Computed values

| compound | space group | case | method | remark | result | experiment |
|---|---|---|---|---|---|---|
| La4ThSbTe4 | I4/m | (3 1 0) facet | r²SCAN+rVV10 | - | surface energy per unit area 0.63 J m-2 | - |
| Sc6Ni2Cd | Immm | wavelength: 210, thickness: 10 | r²SCAN, from the optical spectrum | - | Drude plasma energy ħω_p 1.50 eV | - |
| Ba2Ru3O10 | C2/m | - | r²SCAN+DMFT at 600 K, paramagnetic, with an assumed rate for phonons | - | DMFT resistivity at 600 K 260 μΩ-cm | - |
| Zn(SCN)2 | C2/m | - | r²SCAN | - | bulk elastic modulus 18 GPa | - |
| Cu2NiSiO5 | P1 | - | r²SCAN+U | - | modulus of rigidity (G) 44 GPa; elastic modulus 115 GPa | - |
| beta-silver orthovanadate | - | - | r²SCAN | - | magnetic moment 0.00 μB per atom | - |
| BiSb2S3 | P-3m1 | - | r²SCAN+rVV10 | - | energy width of the hyperbolic regime 0.00 eV; CIELAB chroma 8; L* value 74; CIE a* 0.00; colour coordinate b* -8; flat-surface absorptance averaged over the solar spectrum 56 % | - |
| KCu2TaSe4 | Ama2 | (010) surface | r²SCAN+rVV10 | - | IP 4.56 eV | - |
| SmNiTl | P-62m | - | PBEsol | - | volume per atom 20.5 Å^3/atom | - |
| Ga2SiS | I-42d | - | strained cells' levels (r²SCAN, without spin-orbit coupling) | - | electron DP constant 2.8 eV | - |
| LiGaO2 | Pna21 | - | r²SCAN | without LO-TO splitting | ω_max(Γ) 715 cm^-1 | - |
| TiTa6W5 | Amm2 | spin-orbit: if heavy | Eliashberg theory (on r²SCAN's linear response, with PBEsol's spin-orbit correction) | - | r2SCAN superconducting coherence length in the clean limit, including any spin-orbit correction 296 nm; λ⟨ω²⟩ (r2SCAN, with any SOC correction) 162 meV² | - |
| stannite copper zinc silicon selenide | - | - | r²SCAN | - | magnetic moment 0.00 μB per atom | - |
| TiGaAl2 | I4/mmm | - | r²SCAN | - | modulus of rigidity (G) 93 GPa; elastic modulus 219 GPa | - |
| SrPrVO4 | I4mm | (101) surface | r²SCAN | - | surface energy per unit area 1.34 J m-2 | - |
| orthorhombic dicalcium germanide | - | (1 0 0) facet | r²SCAN | - | surface energy per unit area 0.74 J m-2 | - |
| BaAg2SnS4 | I222 | - | r²SCAN+rVV10 | - | D_calc 5.04 g/cm3; formation energy with respect to competing phases -31 meV per atom; crystal binding energy relative to isolated atoms 3.97 eV/atom | density = 4.99 g/cm³ (orthorhombic, single crystal, X-ray density) |
| bismuth nickelate (BiNiO3) | P21/c | (1 1 0) facet | r²SCAN+rVV10 | - | surface energy per unit area 1.32 J m-2 | - |
| rock salt cerium monoxide | - | - | r²SCAN | the magnetic order is undecided | maximum magnetic moment on an individual atom 0.72 μB; μ_0M_s 0.00 T; magnitude of the spin polarization at the Fermi level 0.00 % | - |
| sillenite Bi12O16(PO4) | - | - | r²SCAN, intrinsic part, bands filled at 300 K | - | σ_SH (r2SCAN, spin ∥ spin current) 7 ħ/e S/cm; r2SCAN SHC 80 ħ/e S/cm | - |
| TiGeO4 | Cmmm | - | r²SCANh | - | ion-clamped dielectric constant 5.01; lowest Γ-point optical vibrational wavenumber 128 cm^-1; ω_max(Γ) with LO–TO splitting 846 cm^-1 | - |
| TaVO4 | I41md | (100) surface | r²SCAN | - | surface energy per unit area 0.94 J m-2 | - |
| NiAl2 | Fm-3m | spin-orbit: if heavy | r²SCAN | - | Allen–Dynes logarithmic average frequency 23.7 meV; λ⟨ω²⟩ (r2SCAN, with any SOC correction) 261 meV² | - |
| AgScSe2 | P3m1 | - | r²SCAN | - | modulus of rigidity (G) 17 GPa; elastic modulus 47 GPa | - |
| ScCrAsO6 | Cc | temperature: 300, mass of: As, mass: 121.8 | Boltzmann equation in r²SCAN+U, with As's mass set to 121.8 | - | average frequency-normalised phonon broadening at 300 K from Boltzmann transport in r2SCAN+U with a modified mass for one element 1.27 %; relative coherence contribution to the lattice thermal conductivity at 300 K (BTE, r2SCAN+U, mass of one element modified) 3.82 %; four-phonon scattering fraction for heat-carrying phonons at 300 K (BTE, r2SCAN+U, one element's mass changed) 2.6 %; mean free path above which phonons carry half of the heat at 300 K (Boltzmann transport equation, r²SCAN+U, altered mass for one element) 52.9 nm | - |
| ordered K0.75Li0.25Au2 | R3m | - | the Boltzmann equation for a metal (r²SCAN, scaled by Ziman's formula, with PBEsol's spin-orbit correction) | - | ρ_ph(77 K) from Ziman's formula (r2SCAN, with any SOC correction) 7.36 μΩ-cm | - |
| Heusler ScCu2In | Fm-3m | - | r²SCAN | - | r2SCAN square-wire resistivity ρ (w = 8 nm, T = 300 K, any SOC correction included) 25.4 μΩ-cm; electron Drude lifetime τ_D at T = 300 K from r2SCAN, with spin–orbit correction if any 13.9 fs; Ziman resistivity ρ_e-ph at T = 77 K 2.50 μΩ-cm; plasma frequency (r2SCAN, with any SOC correction) 4.98 eV; relative increase in electron-phonon resistivity with temperature at 300 K in r²SCAN (spin-orbit correction included, if any) 0.356 % per K; ratio of worst-direction to best-direction resistivity in r2SCAN, after any SOC correction 1.00 | - |
| Ca5VO6 | C2/m | temperature: 300 | Boltzmann equation in the hybrid HSE06 | - | mean relative phonon linewidth at 300 K (HSE06) 1.4 % | - |
| thiospinel NiRh2S4 | - | - | r²SCAN | - | D_calc 5.75 g/cm3; formation energy with respect to competing phases -3 meV per atom; crystal binding energy relative to isolated atoms 4.50 eV/atom; DOS at E_F 0.50 per eV per atom | - |
| SrPtSi | P213 | (2 1 1) facet | r²SCAN | - | surface energy per unit area 1.18 J m-2 | - |
| Mg2TiIn4 | I4/mmm | - | r²SCAN | - | formation enthalpy -0.17 eV/atom | - |
| Nd2Pt8Si | Amm2 | (1 6 0) facet | r²SCAN | - | surface energy per unit area 1.64 J m-2 | - |